otherwise H-covered 4H-SiC(000-1), reaction SiHCl3(g) → SiHCl2* + Cl* (dissociative adsorption) at two neighbouring top atoms (bare C and bare C), surface supercell of 0.98 nm²
functional: transition-state theory on RPBE//r²SCAN+rVV10
remark: r2SCAN+rVV10 missed its lab check on barriers; a spin crossing wasn't calculated; its electronic state is in doubt
log10 of the rate in s⁻¹ per unoccupied site for gas-phase reactant at 1 Torr crossing the barrier at 1100 °C: -2.4
log10 of the rate in s⁻¹ per unoccupied site for gas-phase reactant at 1 Torr crossing the barrier at 1350 °C: -1.6
log10 of the rate in s⁻¹ per unoccupied site for gas-phase reactant at 1 Torr crossing the barrier at 1600 °C: -1.0

unpassivated clean In<sub>0.5</sub>Ga<sub>0.5</sub>As(110) surface, reaction PH3(g) → PH2* + H* (dissociative adsorption; PH2 goes to the Ga atom and H to the As atom) at two bonded surface atoms (bare Ga and bare As), surface supercell of 1.46 nm²
functional: transition-state theory on rev-vdW-DF2//r²SCAN+rVV10
remark: r2SCAN+rVV10 missed its lab check on barriers; one random arrangement of the alloy
log10 of the rate in s⁻¹ per unoccupied site for gas-phase reactant at 1 Torr crossing the barrier at 400 °C: -2.7
log10 of the rate in s⁻¹ per unoccupied site for gas-phase reactant at 1 Torr crossing the barrier at 550 °C: -1.7
log10 of the rate in s⁻¹ per unoccupied site for gas-phase reactant at 1 Torr crossing the barrier at 700 °C: -0.9
log10 of the surface reaction rate constant in s⁻¹, starting from the adsorbed state, at 400 °C: 3.3
log10 of the surface reaction rate constant in s⁻¹, starting from the adsorbed state, at 550 °C: 5.0
log10 of the surface reaction rate constant in s⁻¹, starting from the adsorbed state, at 700 °C: 6.1

Si(100) 2×1 with both atoms of every dimer bearing one F, etch step F2(g) → F (on a further Si and a further Si) + F (on the site's own Si), with the surface's Si-Si parted (the first reaction of F2 near the Si-Ge back bond of (*Ge)2SiF2; once the site has reacted with 1 F2; Ge in place of three of the site's Si neighbours), cell area 1.18 nm²
functional: transition-state theory on rev-vdW-DF2//r²SCAN+rVV10
remark: r2SCAN+rVV10 missed its lab check on barriers; another bond may react more easily; the saddle may be that of another motion
base-10 logarithm of the forward rate per unoccupied site in s⁻¹, from the gas at 1 Torr, 25 °C: 3.0
base-10 logarithm of the forward rate per unoccupied site in s⁻¹, from the gas at 1 Torr, 250 °C: 3.1
base-10 logarithm of the forward rate per unoccupied site in s⁻¹, from the gas at 1 Torr, 600 °C: 3.3

bare Si(001)-2×1 surface, reaction H2O(g) → OH* + H* (dissociative adsorption; OH goes to the Si atom and H to the Ge atom) at neighbouring atoms of two dimers in one row (bare Si and bare Ge), surface supercell of 2.36 nm²
functional: transition-state theory on rev-vdW-DF2//r²SCAN+rVV10
remark: r2SCAN+rVV10 missed its lab check on barriers; the path was followed in a higher electronic state
log10 of the rate in s⁻¹ per unoccupied site for gas-phase reactant at 1 Torr crossing the barrier at 400 °C: 4.4
log10 of the rate in s⁻¹ per unoccupied site for gas-phase reactant at 1 Torr crossing the barrier at 600 °C: 3.9
log10 of the rate in s⁻¹ per unoccupied site for gas-phase reactant at 1 Torr crossing the barrier at 800 °C: 3.6
log10 of the rate in s⁻¹ per unoccupied site for gas-phase reactant at 1 Torr crossing the barrier at 1000 °C: 3.4

a-SiO<sub>2</sub>, surface OH number density = 4.1 per nm², etch step (*O)2SiF2 + H2O(g) → (*O)SiF2(OH) + *OH (H2O breaking the Si-O back bond; once the site has reacted with 1 HF), Si site with initial d(Si–F) = 1.57, 1.58 Å and d(Si–O) = 1.59, 1.61 Å, 1.45 nm² supercell
functional: transition-state theory on r²SCAN+rVV10
remark: this method missed its lab check on barriers; one patch of a glass that a learned potential made; one site of one small amorphous model; the surface is metastable, as it has a lower form
base-10 logarithm of the forward rate per unoccupied site in s⁻¹, from the gas at 1 Torr, 250 °C: -2.8
base-10 logarithm of the forward rate per unoccupied site in s⁻¹, from the gas at 1 Torr, 600 °C: -0.9
log10 of the surface reaction rate constant in s⁻¹ at 25 °C, from the adsorbed state: -6.7
log10 of the surface reaction rate constant in s⁻¹ at 250 °C, from the adsorbed state: 1.3
log10 of the surface reaction rate constant in s⁻¹ at 600 °C, from the adsorbed state: 5.6

H/Ge(111), reaction PH3(g) + H* → PH2* + H2(g) (exchange with a surface group; the two bonds swap partners) at a surface Ge atom, surface supercell of 1.25 nm²
functional: transition-state theory on HSE06-D3(BJ)//r²SCAN+rVV10
remark: not checked against measurements
log10 of the rate in s⁻¹ per unoccupied site for gas-phase reactant at 1 Torr crossing the barrier at 300 °C: -12.8
log10 of the rate in s⁻¹ per unoccupied site for gas-phase reactant at 1 Torr crossing the barrier at 400 °C: -10.4
log10 of the rate in s⁻¹ per unoccupied site for gas-phase reactant at 1 Torr crossing the barrier at 500 °C: -8.6
log10 of the surface reaction rate constant in s⁻¹, starting from the adsorbed state, at 300 °C: -5.6
log10 of the surface reaction rate constant in s⁻¹, starting from the adsorbed state, at 400 °C: -3.1

β-Si3N4(0001) with 6.0 NH2 and 6.0 NH per nm², etch step (*N)2SiF2 + FNO(g) → (*N)SiF3 + *N(NO) (FNO breaking the Si-N back bond; once the site has reacted with 1 HF; the site also has a dative bond to *NH2), 1.50 nm² cell
functional: transition-state theory on RPBE//r²SCAN+rVV10
remark: r2SCAN+rVV10 missed its lab check on barriers; a lower path may exist
base-10 logarithm of the forward rate per unoccupied site in s⁻¹, from the gas at 1 Torr, 25 °C: -22.8
base-10 logarithm of the forward rate per unoccupied site in s⁻¹, from the gas at 1 Torr, 250 °C: -13.1
base-10 logarithm of the forward rate per unoccupied site in s⁻¹, from the gas at 1 Torr, 600 °C: -7.7

hydroxylated α-Al<sub>2</sub>O<sub>3</sub>(0001) surface (15.3 bridging OH nm⁻²), reaction O-MoCl4* + H2O → O-MoCl3(OH)* + HCl (co-reactant's ligand exchange; following O-H* + MoCl5 → O-MoCl4* + HCl; the grafted Mo is bonded to one O of the surface), surface supercell of 1.37 nm²
functional: transition-state theory on ωB97M-V//r²SCAN+rVV10
remark: r2SCAN+rVV10 missed its lab check on barriers; the products lie above the transition state
log10 of the rate in s⁻¹ per unoccupied site for gas-phase reactant at 1 Torr crossing the barrier at 100 °C: -1.1
log10 of the rate in s⁻¹ per unoccupied site for gas-phase reactant at 1 Torr crossing the barrier at 200 °C: -0.5
log10 of the rate in s⁻¹ per unoccupied site for gas-phase reactant at 1 Torr crossing the barrier at 300 °C: -0.1
log10 of the rate in s⁻¹ per unoccupied site for gas-phase reactant at 1 Torr crossing the barrier at 400 °C: 0.3
log10 of the surface reaction rate constant in s⁻¹, starting from the adsorbed state, at 100 °C: 0.5
log10 of the surface reaction rate constant in s⁻¹, starting from the adsorbed state, at 200 °C: 3.0